{"compound": "LiLaTe2", "space_group": "R-3m", "method": "PBEsol+D3", "calculated direct band gap [eV]": 1.709}
{"compound": "ordered AlP₀.₇₅Sb₀.₂₅", "space_group": "I4̄2m", "system": "constrained to the Ga₄P₃Sb lattice", "method": "M06-SX", "calculated direct band gap [eV]": 1.783}
{"compound": "Cd₄ZnS₄Se", "space_group": "R3m", "system": "(0001) plane strained biaxially by +3.6%, remaining dimensions unchanged", "method": "HSE06", "calculated direct band gap [eV]": 1.884}
{"compound": "NaMgPO₄ (sodium magnesium phosphate)", "space_group": "I4̄", "system": "at 20 gigapascals", "method": "HSE06", "calculated direct band gap [eV]": 8.273}
{"compound": "Na₂TlPSe₄", "space_group": "I4̄2m", "method": "AK13", "calculated direct band gap [eV]": 2.832}
{"compound": "Pb₄CdSTe₄", "space_group": "R3̄m", "system": "(0001) plane strained biaxially by +1.6%", "method": "MS-PBEl", "calculated direct band gap [eV]": 0.694}
{"compound": "BaHSBr", "space_group": "P6₃mc", "method": "MS0", "calculated direct band gap [eV]": 4.590}
{"compound": "Ba₂AuO₂Br", "space_group": "R3̄m", "method": "HSE06", "calculated direct band gap [eV]": 3.535}